First-principles data

rs-AlN with 8.33 cation% Zn and 8.33 cation% Si (fully relaxed, single Al₄₀Zn₄Si₄N₄₈ SQS) was studied in DFT-r2SCAN (remark: not checked against measurements), where its unit-cell parameter a equals 4.050 angstrom. wurtzite AlN with Ca on 8.33% of the cation sites and V on 4.17% of the cation sites (stress-free, one quasi-random Al42Ca4V2N48 cell) was studied in DFT-PBEsol (remark: not checked against measurements), where its unit-cell parameter a equals 3.173 angstrom and its unit-cell parameter c equals 5.025 angstrom. Within DFT-PBEsol, B-Y codoped zincblende AlN with 12.5% and 12.5% of the cations replaced, respectively (fully relaxed, single Al₃₆B₆Y₆N₄₈ SQS) (remark: not checked against measurements) is found to have a unit-cell parameter a of 4.412 angstrom. Mg-V codoped zincblende AlN with 16.7% and 8.33% of the cations replaced, respectively (fully relaxed, single Al₃₆Mg₈V₄N₄₈ SQS) was studied in r²SCAN+rVV10 (remark: not checked against measurements), where its unit-cell parameter a equals 4.427 angstrom. planar-constrained hexagonal h-GaN with 12.5% of the cations replaced by Ca and 12.5% by Ti (fully relaxed, single Ga₃₆Ca₆Ti₆N₄₈ SQS) was studied in DFT (LDA) (remark: not checked against measurements), where its unit-cell parameter a equals 3.388 angstrom and its unit-cell parameter c equals 4.572 angstrom. Within DFT-PBEsol, tetragonal SnAuCu (I4/mmm, no. 139) is found to have an a-axis lattice constant of 4.081 angstrom and a c-axis length of 12.7779 angstrom. Within DFT (LDA), Mg-Ti co-doped wurtzite AlN with 16.7% Mg and 16.7% Ti on the cation sites ((0001) film, εxx = εyy = -2%, single SQS cell (Al₃₂Mg₈Ti₈N₄₈)) (remark: not checked against measurements) is found to have a unit-cell parameter a of 3.105 angstrom and a unit-cell parameter c of 5.053 angstrom. vacancy-compensated Mg-doped Pca2₁ ZrO₂, Mg on 3.12% of cation sites and vacancies on 1.56% of O sites ((001) film, εxx = εyy = 0%, single SQS cell (Zr₃₁MgO₆₃)) was studied in r²SCAN+rVV10 (remark: not checked against measurements), where its unit-cell parameter a equals 5.261 angstrom, its b-axis length equals 5.059 angstrom and its unit-cell parameter c equals 5.094 angstrom. Within DFT-PBEsol, vacancy-compensated Gd-doped Pca2₁ ZrO₂, Gd on 6.25% of cation sites and vacancies on 1.56% of O sites ((001) film, εxx = εyy = -2%, single SQS cell (Zr₃₀Gd₂O₆₃)) (remark: not checked against measurements) is found to have a unit-cell parameter a of 5.157 angstrom, a b-axis length of 4.975 angstrom and a unit-cell parameter c of 5.184 angstrom. Within DFT-r2SCAN, zinc blende Al₀.₈₃Sc₀.₁₇N doped with 16.7% Y on the cation sites (fully relaxed, single Al₃₂Sc₈Y₈N₄₈ SQS) (remark: not checked against measurements) is found to have a unit-cell parameter a of 4.600 angstrom. Within DFT (LDA), rutile-type TiO₂ with 2 substitutional Ga on the Ti sublattice and 1 vacancy on the O sublattice per 8-formula-unit cell (epitaxial (110) film at a biaxial strain of -2%, most stable of the arrangements tested, Cm phase, in the ideal rutile frame with a ≤ b) (remark: not checked against measurements; for one orientation of the dopants) is found to have a cell parameter a of 4.541 angstrom, a cell length b of 4.541 angstrom, a c-axis length of 2.887 angstrom, a V/Z of 29.70 Å^3 and a max. cell-angle deviation from 90° of 3.8 deg. Within DFT-PBEsol, polar orthorhombic (Pca21) HfO2 with N on 3.12% of the anion sites and F on 3.12% of the anion sites (stress-free, Hf32O60N2F2 cell) (remark: not checked against measurements) is found to have a unit-cell parameter a of 5.229 angstrom, a b-axis length of 5.025 angstrom and a unit-cell parameter c of 5.058 angstrom. AlN (wurtzite), Gd content 33.3% of cation sites (fully relaxed, single Al₃₂Gd₁₆N₄₈ SQS) was studied in DFT (LDA) (remark: not checked against measurements), where its unit-cell parameter a equals 3.327 angstrom and its unit-cell parameter c equals 5.176 angstrom. Within DFT (LDA), wurtzite AlN with Ca on 4.17% of the cation sites and Ta on 2.08% of the cation sites (stress-free, one quasi-random Al45Ca2TaN48 cell) (remark: not checked against measurements) is found to have a unit-cell parameter a of 3.124 angstrom and a unit-cell parameter c of 4.972 angstrom. polar orthorhombic (Pca21) Hf0.5Zr0.5O2 with Ba on 3.12% of the cation sites and compensating vacancies on 1.56% of the O sites ((001) film at 0% biaxial strain, one quasi-random Zr16Hf15BaO63 cell) was studied in DFT (LDA) (remark: not checked against measurements), where its unit-cell parameter a equals 5.217 angstrom, its b-axis length equals 4.999 angstrom and its unit-cell parameter c equals 5.040 angstrom. Within DFT-r2SCAN, polar orthorhombic (Pca21) ZrO2 with Ce on 6.25% of the cation sites ((111) film at -3% biaxial strain, one quasi-random Zr30Ce2O64 cell) (remark: not checked against measurements) is found to have a unit-cell parameter a of 5.229 angstrom, a b-axis length of 5.055 angstrom and a unit-cell parameter c of 5.091 angstrom. rock salt GaN with Sc on 25% of the cation sites (stress-free, one quasi-random Ga36Sc12N48 cell) was studied in DFT-PBEsol, where its unit-cell parameter a equals 4.291 angstrom. Within r²SCAN+rVV10, scandium-doped AlN, hexagonal BN-like polymorph with planarity enforced, 4.17% cation-site doping (fully relaxed, single Al₄₆Sc₂N₄₈ SQS) is found to have a unit-cell parameter a of 3.308 angstrom and a unit-cell parameter c of 4.151 angstrom. polar orthorhombic (Pca21) ZrO2 with Co on 3.12% of the cation sites and compensating vacancies on 1.56% of the O sites (stress-free, one quasi-random Zr31CoO63 cell) was studied in DFT-r2SCAN (remark: not checked against measurements), where its unit-cell parameter a equals 5.278 angstrom, its b-axis length equals 5.070 angstrom and its unit-cell parameter c equals 5.106 angstrom. AlN (wurtzite), Nd content 33.3% of cation sites (fully relaxed, single Al₃₂Nd₁₆N₄₈ SQS) was studied in DFT-HSE06 (remark: not checked against measurements), where its unit-cell parameter a equals 3.374 angstrom and its unit-cell parameter c equals 5.324 angstrom. Within r²SCAN+rVV10, polar orthorhombic (Pca21) HfO₂ with 25% Zr on the cation sites, the dopants filling adjacent cation planes in turn, normal to the a axis (no external stress, supercell composition Hf₂₄Zr₈O₆₄) is found to have a unit-cell parameter a of 5.241 angstrom, a b-axis length of 5.029 angstrom and a unit-cell parameter c of 5.053 angstrom. layered hexagonal (held flat) Al0.83Sc0.17N with compensating vacancies on 4.17% of the cation sites and compensating vacancies on 4.17% of the N sites (fully relaxed, single Al₃₈Sc₈N₄₆ SQS) was studied in DFT (LDA), where its unit-cell parameter a equals 3.347 angstrom and its unit-cell parameter c equals 4.178 angstrom. rutile-type TiO₂ with 2 substitutional Al on the Ti sublattice and 1 vacancy on the O sublattice per 8-formula-unit cell (most stable configuration found, (110)-oriented film at 50% of the strain needed to lattice-match RuO₂, Cm symmetry, axes of the ideal rutile cell (a ≤ b)) was studied in r²SCAN+rVV10 (remark: not checked against measurements), where its cell parameter a equals 4.498 angstrom, its cell length b equals 4.498 angstrom, its c-axis length equals 3.030 angstrom, its V/Z equals 30.63 Å^3 and its max. cell-angle deviation from 90° equals 1.6 deg. Within DFT-r2SCAN, Mg-Sn codoped zincblende AlN with 4.17% and 4.17% of the cations replaced, respectively (fully relaxed, single Al₄₄Mg₂Sn₂N₄₈ SQS) (remark: not checked against measurements) is found to have a unit-cell parameter a of 4.406 angstrom.